Computed values

Task: estimate the PBEsol ΔSCF on r2SCAN+rVV10 geometries result for a B atom (bonded to 3 C, and to O of the surface) of intact adsorbed BMe3 on Si(100)-(2×1) with every dimer capped by one OH and one H, the OH groups aligned on one side of the row (surface concentration Γ = 0.85 nm⁻²) (remark: its lab check passed, but had no case like this; the surface is metastable, as it has a lower form).
Answer: E_B(B 1s) (adsorbate-free surface E_vac = 0, calibrated to one experimental line) 193.69 eV